RPBE//rev-vdW-DF2 run on surface reaction RuF5* + AlH2* ⟶ RuF4* + AlH2F* on the Al/Ru-terminated RuAl(110) slab (remark: this method puts whole depositions too far uphill) finished: ΔE_r (each adsorbed species calculated separately) = -2.60 eV
r²SCAN+rVV10 run on borosilicate glass with a 4:15 molar ratio of boron to silicon (model composition Si30B8O72), one H2O molecule, at one cell's bottleneck, in a ring of 6 Si, 4 B and 10 O atoms, centred 1.55 Å from the nearest atom of the undisturbed glass, closest contact H to O 1.86 Å (remark: the glass is a bond-switching model; a lower path may be missing) finished: hop distance over the barrier = 2.6 Å, maximum displacement of any glass atom between the initial and final states of the hop = 1.0 Å, hopping barrier for that one jump from its shallower minimum, using coarser settings = 0.03 eV, single-hop migration barrier from the deeper site (coarser settings) = 0.82 eV
HSE06 hybrid DFT run on ordered Ga0.75Al0.25P (P-43m), substitutional yttrium on the gallium site (Y_Ga), ordered alloy, elemental reference states for all atomic chemical potentials (remark: a hybrid suits this metal reservoir poorly; not checked against measurements) finished: defect formation energy E^f for a mid-gap Fermi level = -0.20 eV, ground-state defect charge for E_F − E_V = E_g/2 = 0.00 e, energy of formation for net charge 0 with the electron chemical potential at the VBM = -0.20 eV
r²SCAN+rVV10 run on initially bare InP(110), after adsorbing 4.1 O per nm², 1.47 nm² cell (remark: a rebuilt layer, which a real surface needn't reach; this method missed its lab check on level shifts) finished: modification-induced vacuum level shift, measured against the potential deep inside the slab = -0.01 eV
rev-vdW-DF2 run on hydroxylated monoclinic HfO2(001), with 7.6 bridging OH per nm², band of the O-H stretch of hydrogen-bonded OH bonded to two Hf (the lower in wavenumber of 2 such; one mode per cell) at the reacting site after the step O-H* + O-HfCl3* → (O)2HfCl2* + HCl (earlier: HfCl4 binds at O-H and loses Cl as HCl; one surface proton had also moved), 1.1 nm² cell (remark: not checked against measurements; the product may have lower forms) finished: infrared intensity per cell for polarization perpendicular to the surface = 1.1 km/mol
ωB97M-V/SMD//B3LYP-D4 with no outer waters run on monoanion [GeF(OH)2]⁻ in water solution, trigonal pyramidal, spin multiplicity 1 finished: net atomic charge of germanium from intrinsic atomic orbitals = 0.81 e, intrinsic atomic orbital (IAO) partial charge of the F ligand = -0.68 e, mean q_IAO per OH ligand = -0.57 e, IAO charge on the most positive H = 0.380 e
PBEsol ΔSCF on r²SCAN+rVV10 geometries run on bare Cu(100), surface Cu atom (bonded to 8 Cu, and to N of the adsorbate; 0.3 Å above the adsorbate-free surface's top heavy atom) beside intact adsorbed SiMe3(NMe2), coverage 0.99 per nm² (remark: its lab check passed, but had no case like this) finished: Cu 2p3/2 core-level binding energy (CLBE, Fermi-level reference, aligned to one measured peak) = 932.31 eV, Cu 2p3/2 chemical shift referenced to the substrate's own Cu 2p3/2 line = -0.50 eV
DD-PBE0 on HSE06 geometries run on 4H-SiC, substitutional chlorine on the carbon site neighboring substitutional phosphorus on the silicon site (Cl_C–P_Si), 4H polytype, charge +1, spin 1/2, on the hexagonal site of C and the hexagonal site of Si, about Cs symmetry, nucleus: Si with 3 C at 1.83 Å and 1 Cl at 2.46 Å, with the most spin finished: N↑ − N↓ in the atom's Voronoi cell = 0.287 electrons
r2SCAN meta-GGA run on Ni2Si (Pnma), free-standing [100] nanowire (d = 0.47 nm), modeled as a periodic Ni5Si3 cell of 8 atoms (remark: not checked against measurements; magnetic here, unlike the bulk, perhaps spuriously) finished: E − E_bulk per atom (0 K, μ of excess atoms set to that of diamond-cubic Si) = 1.293 eV per atom, E_excess/A_nominal at 0 K (surplus atoms vs. diamond Si) = 2.28 J/m^2
r2SCAN meta-GGA run on amorphous oxide with a metal composition of In:Ga:Zn = 1:2:1, Zn atom (bonded to 4 O; to 5 O without the defect; 2.86 Å from the defect) at interstitial H (charge -1; as H on metal; nearest metals Ga at 1.6 Å, In at 2.1 Å, Zn at 2.9 Å, Zn at 3.4 Å and Zn at 3.4 Å) (remark: not checked against measurements; a learned potential made the glass; usually not the lowest form at this charge; includes a lasting rearrangement of the glass; without the cell's charged background, about 0.2 eV higher per unit of positive charge; with the core hole its sign may differ) finished: initial-state Zn 1s core-level binding energy shift relative to the Zn average in the defect-free film = -0.20 eV, initial-state contribution to the Zn 1s binding energy shift, referenced to the same atom with no defect present = 0.11 eV
r²SCAN+rVV10//rev-vdW-DF2 run on AlH(N(CH3)2) adsorbed on Al/Cu-terminated θ-CuAl2(101) (remark: the same calculation in rev-vdW-DF2 missed its lab check) finished: E_f (vs. Al(s), CH4(g), NH3(g), H2(g)) = 0.71 eV
harmonic transition-state theory on r²SCAN+rVV10//rev-vdW-DF2 run on reaction Si2H6* → SiH3SiH2* + H* on Ir(211) precovered with 1.6 hfac per nm², 1.82 nm² cell, hfac: hexafluoroacetylacetonate (remark: the same calculation in rev-vdW-DF2 missed its lab check on clean surfaces' barriers; it may split as it lands) finished: log10 of the forward rate constant in s⁻¹ at 200 °C = 10.6, log10 of the forward rate constant in s⁻¹ at 300 °C = 10.7, log10 of the forward rate constant in s⁻¹ at 400 °C = 10.7
PBE0-D3(BJ)/SMD//B3LYP-D4 run on the aqueous oxidation of the Ge-Ge bond of GeH3-GeH3 (a cluster model of germanium) by H2O2, 3 further explicit waters, etchant at 1 mol/L, one-step oxidation (remark: this method missed its lab check) finished: TS free energy vs. isolated reactants (2 new Ge-O bonds, Ge-Ge and O-O cleaved) at 25 °C = 162.3 kJ mol⁻¹
ωB97M-V/C-PCM//B3LYP-D4 run on In-O cleavage reaction in the wet etch of In silicate by aqueous HF2⁻ (model cluster In(OH)2(H2O)-OSi(OH)3), 3 additional explicit water molecules, 1 M etchant, pathway in which the metal first binds the incoming group (remark: this method missed its lab check; includes the metal's uptake of water; the metal may hold too few waters; forms with a further bridge, which can be much lower, were left out) finished: Gibbs free energy at 25 °C of the 3rd intermediate (bond uncleaved, newly coordinated non-aqua ligand on the metal) minus that of the isolated reactants = -72.1 kJ mol⁻¹, relative Gibbs energy of TS4 (In-O bond breaking, 25 °C, separated reactants set to zero) = -55.1 kJ mol⁻¹, ΔG of the product complex vs. separated reactants (25 °C) = -77.1 kJ mol⁻¹
RPBE on rescaled r²SCAN geometries run on MoN (Pnma), interstitial S, S takes a site of N and pushes that atom out, under 1 bar each of H2S and H2, if no compound forms (remark: not checked against measurements; the defect's cell may have distorted, which slightly raises its energy; the small cell strains the interstitial, raising its energy) finished: log₁₀ c_eq (dissolved S atoms per host atom, T = 100 °C) = -61.2, log₁₀ c_eq (dissolved S atoms per host atom, T = 400 °C) = -35.2, log₁₀ c_eq (dissolved S atoms per host atom, T = 800 °C) = -23.0
B3LYP-D4/C-PCM run on second transition state in the aqueous cleavage of the Ti-N bond of Ti(OH)3-NHTi(OH)3 (a cluster model of the oxidised surface of a nitride of Ti) by H2O2 (keeping its O-O bond), 3 further explicit waters, etchant at 1 mol/L, a path on which the metal first binds the new group; at this point: H transfer finished: imaginary frequency magnitude = 327 cm-1
r²SCAN+rVV10 run on F_Se defect in freestanding single-layer 2H-WSe2 at −2% biaxial strain (remark: such values missed their lab check) finished: E(+1/0) - E_VBM = 0.88 eV, E_CBM - E(+1/0) = 0.89 eV, ε(+1/0) − E_vac = -4.38 eV, E(0/−1) - E_VBM = 1.59 eV, E_CBM - E(0/−1) = 0.17 eV, ε(0/-1) − E_vac = -3.67 eV
RPBE//rev-vdW-DF2 run on the reaction SiHF3* → SiHF2* + F* on Co/Si-terminated CoSi2(110) (remark: not checked against measurements) finished: ΔE_r (each adsorbed species calculated separately) = -0.11 eV
ωB97X-D3(BJ) run on intermediate in the gas-phase exchange of ligands between MoO2Br2 and TiCl4 to give MoO2BrCl and TiBrCl3, singlet, whose only reacting bonds are the old Mo-Br and the new Mo-Cl, off the path finished: d(Ti–Br) for the bond formed by the reaction = 3.69 Å, MBO(Ti–Br) for the bond formed during the reaction = 0.00
PBEsol on HSE06 geometries run on zinc-blende GaP, gallium on the phosphorus site (Ga_P), charge 0, spin 1, about C3v symmetry, nucleus: Ga with 1 Ga at 2.35 Å and 3 P at 2.36 to 2.37 Å, 2.35 Å from the atom with the most spin (remark: the ground state is unsure) finished: N↑ − N↓ in the atom's Voronoi cell = 0.008 electrons
B3LYP-D4/C-PCM with no outer waters run on [Fe(C6H4O2)2]²⁻ dianion in the aqueous phase, square planar, quintet, ligand bound by 4 phenolic O; ligand, in any protonation state: catecholate finished: highest harmonic frequency = 3182 cm-1
PBEsol on r²SCAN geometries run on α-cristobalite SiO2(101) with 2.4 OSiMe3 and 2.4 OH per nm², one impact of a neutral 25 eV Ar atom, incident along the normal, on a line that passes 1.79 Å from H 0.4 Å above the top and 1.19 Å from H 0.1 Å below the top, slab at 0 K (remark: not checked against measurements; a longer run might end differently; one trajectory, not a mean) finished: E(relaxed slab) + E(departed species at rest) − E(initial slab) − E(free projectile) = 0.28 eV
GGA-PBEsol run on O/Ru(0001) at θ = 1/4 ML, hcp hollow sites, (2×2), band of the C-H stretch of CH3 bonded to Al and Ru (the higher in wavenumber of 2 such; one mode per cell) at the reacting site after the step AlMe3 → AlMe2* + Me*, lateral cell size 1.0 nm² (remark: not checked against measurements; the product may have lower forms) finished: infrared intensity per cell for polarization perpendicular to the surface = 1.1 km/mol
r2SCAN meta-GGA run on Mo3Si (Pm-3n), osmium diffusing by the vacancy mechanism, Mo-site substitutional–vacancy pair, vacancy also on the Mo site finished: net Bader charge of the Os atom in the transition state = -1.12 e, magnetic moment of Os at the transition state = 0 μ_B, relaxation volume at the saddle point = -3.1 Å³, shortest Os-Mo interatomic distance at the saddle point = 2.47 Å, shortest Os-Si interatomic distance at the saddle point = 2.55 Å
transition-state theory on RPBE//r²SCAN+rVV10 run on hydrogen-covered GaN(000-1), reaction GaCl(g) + H* → GaHCl* (insertion in a surface bond) at a surface N atom, 0.75 ML H coverage, 1.05 nm² surface cell (remark: not checked against measurements) finished: base-10 logarithm of the per-site rate (s⁻¹, per free site) of barrier crossing from the gas at 1 Torr and 700 °C = -2.8, base-10 logarithm of the per-site rate (s⁻¹, per free site) of barrier crossing from the gas at 1 Torr and 900 °C = -1.8, base-10 logarithm of the per-site rate (s⁻¹, per free site) of barrier crossing from the gas at 1 Torr and 1100 °C = -1.1, log10 of the surface reaction rate constant in s⁻¹, starting from the adsorbed state, at 700 °C = 4.5, log10 of the surface reaction rate constant in s⁻¹, starting from the adsorbed state, at 900 °C = 5.9, log10 of the surface reaction rate constant in s⁻¹, starting from the adsorbed state, at 1100 °C = 7.0
HSE06 on r²SCAN geometries run on amorphous oxide with a metal composition of In:Ga:Zn = 2:3:1, Ga atom (bonded to 4 O; 3.59 Å from the defect) at interstitial H (charge +1; as a hydroxyl; nearest metals Ga at 2.6 Å, In at 2.7 Å, In at 2.7 Å, Zn at 3.2 Å and Ga at 3.2 Å) (remark: such values missed their lab check; a learned potential made the glass; includes a lasting rearrangement of the glass) finished: nuclear quadrupole coupling constant C_Q of ⁷¹Ga = 11.9 MHz
ωB97M-V//r²SCAN+rVV10 run on SiMe3Cl adsorbed on chlorinated α-Al2O3(0001), with 5.1 terminal Cl and 5.1 bridging OH per nm², molecularly adsorbed at 0.73 per nm² (remark: not checked against measurements) finished: binding energy to the surface (negative if bound) = -0.45 eV
PBEsol ΔSCF on r²SCAN+rVV10 geometries run on distorted cubic TaN(100) without adsorbates, surface Ta atom (bonded to 5 N, and to F of the adsorbate; 0.5 Å below the adsorbate-free surface's top heavy atom) beside reacted CH3F (split into CH3 (on Ta) and F (on Ta)), at a coverage of 0.65/nm² (remark: its lab check passed, but had no case like this; the thin slab distorts; the surface is metastable, as it has a lower form; the slab is probably too thin, so it may be 0.4 eV off; its calibration, in a metal, may not carry over; other products may be lower) finished: Ta 4f7/2 core-level binding energy (CLBE, Fermi-level reference, aligned to one measured peak) = 24.19 eV
HSE06 hybrid DFT run on cubic Y2O3 (Ia-3), substitutional bismuth on the yttrium site (Bi_Y), charge -3, spin 1/2, on the Y site with 6 O at a mean 2.28 Å, about C1 symmetry, nucleus: O with 3 Y at 2.14 to 2.26 Å, 3.26 Å from the atom with the most spin (remark: this charge is never the stable one) finished: oxygen-17 hyperfine interaction tensor eigenvalue closest to zero = -7.40 MHz, oxygen-17 hyperfine interaction tensor eigenvalue with the middle absolute value = -7.45 MHz, principal component of A(¹⁷O) with the largest absolute value = -13.2 MHz, A_iso^core(¹⁷O) = 1.38 MHz
r2SCAN meta-GGA run on RuSi (Pm-3m), substitutional scandium on the silicon site (Sc_Si) (remark: not checked against measurements) finished: solution energy of Sc relative to bulk Sc and bulk Si = -1.14 eV
PBEsol on r²SCAN geometries run on IrSi (Pnma), interstitial Cr (remark: not checked against measurements) finished: E_sol(Cr) vs. bulk Cr = 2.07 eV
r²SCAN+rVV10 with HSE06 band edges run on stibnite Sb2S3 (Pnma), Si on Sb's site, on the 4c site with 5 S neighbours at a mean 2.70 Å (remark: such peaks were too low in GaN; this method missed its lab check on levels) finished: emission peak energy for radiative hole capture in charge state -1 = 0.56 eV